{"formula": "intermetallic MgRuNiGa", "sg": "F-43m, no. 216", "xc": "r2SCAN", "lattice constant a [Å]": 5.959}
{"formula": "intermetallic HfIrCoIn(110) surface", "sg": "F-43m, no. 216", "case": "6.7 Å slab", "xc": "SevenNet-l3i5 (machine-learned potential)", "surface energy [J/m2]": 1.24}
{"formula": "V2MoSi", "sg": "Ama2", "xc": "PBEsol", "density of states within about 0.4 eV of the Fermi level [states/eV per atom]": 0.822}
{"formula": "intermetallic Sc4ZrCu5(101) surface", "sg": "P4/mmm, no. 123", "case": "12.6 Å slab", "xc": "HISS", "density of states within about 0.2 eV of the Fermi level [states/eV per atom]": 0.499}
{"formula": "Ge3Te4", "case": "(001) film, about 12 Å thick, with Se for the outermost Te", "xc": "r2SCAN", "remark": "doubtful", "density of states within about 0.2 eV of the Fermi level [states/eV per atom]": 0.368}
{"formula": "K5AuCl4", "sg": "C2/m", "xc": "PBEsol", "energy of formation [eV/atom]": -1.60}
{"formula": "ScPdP (scandium palladium phosphide)", "sg": "Pnma, no. 62", "case": "(001) facet, 7.4 Å slab", "xc": "r2SCAN", "work function [eV]": 3.10}
{"formula": "MoVTe4 (molybdenum vanadium telluride)", "sg": "Cm, no. 8", "case": "2D form, 1L", "xc": "r2SCAN+D3(BJ)", "cleavage energy [J/m2]": 0.54}
{"formula": "Sn3Ge8Si", "sg": "P3m1, no. 156", "xc": "r2SCAN", "lattice constant a [Å]": 4.149, "lattice constant c [Å]": 20.55}
{"formula": "PtPd3In4", "sg": "R-3m", "xc": "HSE06", "density of states within about 0.4 eV of the Fermi level [states/eV per atom]": 0.290}
{"formula": "Ti4Co3", "sg": "P63/m", "case": "(0001) surface, 6.3 Å film", "xc": "vdW-DF-cx", "remark": "doubtful: it includes the strain energy of another functional's geometry", "surface energy [J/m2]": 2.54}
{"formula": "ordered InP0.625As0.25Sb0.125", "sg": "Amm2, no. 38", "case": "neutral hydrogen interstitial, 32-atom supercell, elemental reference states", "xc": "r2SCAN+SOC", "remark": "doubtful: it includes the strain energy of another functional's geometry", "defect formation energy [eV]": 1.31}
{"formula": "intermetallic Ti5Co7", "sg": "P-3m1, no. 164", "xc": "MEAM (force field)", "lowest optical phonon at the zone centre (negative if imaginary) [cm⁻¹]": 97.51}
{"formula": "CoNiSi (cobalt nickel silicide)", "sg": "Pnma, no. 62", "case": "substitutional magnesium on the silicon site, 1 in every 8 substituted", "xc": "HSE12", "remark": "doubtful: the average over energy may be far from the value at the Fermi level itself, and can even change the other way", "density of states within about 0.4 eV of the Fermi level [states/eV per atom]": 0.203}
{"formula": "Ti2AlO (titanium aluminum oxide)", "sg": "P6_3/mmc, no. 194", "xc": "PBEsol+DMFT", "largest lasting moment of a d shell in the paramagnet [μB]": 0.166, "largest instantaneous moment of a d shell [μB]": 1.603}
{"formula": "SrMoF6 (strontium molybdenum fluoride)", "sg": "Fm-3m, no. 225", "case": "neutral strontium vacancy, 32-atom supercell, elemental reference states", "xc": "PBEsol", "defect formation energy [eV]": 5.93}
{"formula": "low-cristobalite AlPO4", "sg": "C2221", "case": "(110) surface, 10.2 Å film", "xc": "PET-OMAD-S (machine-learned potential)", "surface energy [J/m2]": 0.90}
{"formula": "BaSrNCl", "sg": "R3m", "case": "(11-20) surface, 11.8 Å film", "xc": "HSE12s", "remark": "doubtful: it includes the strain energy of another functional's geometry", "surface energy [J/m2]": 0.57}
{"formula": "intermetallic Rb3AuSn4(100) surface", "sg": "Pmmn, no. 59", "case": "17.7 Å slab", "xc": "HSE06", "ionization energy [eV]": 3.26}
{"formula": "Zr8N2O3(110) surface", "sg": "C2/m, no. 12", "case": "11.0 Å slab", "xc": "HSE03", "remark": "doubtful: it includes the strain energy of another functional's geometry", "surface energy [J/m2]": 2.06}
{"formula": "LaIr3Pt2", "sg": "P6/mmm", "xc": "vdW-DF-C09", "density of states within about 0.4 eV of the Fermi level [states/eV per atom]": 0.855}
{"formula": "Zr3TiSeTe7", "sg": "P3m1", "case": "neutral Zr vacancy (site 3 of 3), 36-atom cell, from the pure elements", "xc": "r2SCAN+SOC", "remark": "doubtful: it includes the strain energy of another functional's geometry", "defect formation energy [eV]": 5.24}
{"formula": "Zr4N (zirconium nitride)", "case": "(110)-oriented slab, ≈11 Å thick, Zr → Hf substitution at the outermost Zr sites", "xc": "PBEsol", "density of states within about 0.2 eV of the Fermi level [states/eV per atom]": 0.962}
{"formula": "Ruddlesden–Popper Sr3Ti2O7", "sg": "I4/mmm", "case": "Se substituting for O (site 1 of 3), 1 in 28", "xc": "HSE06", "substitution energy [eV]": 5.35}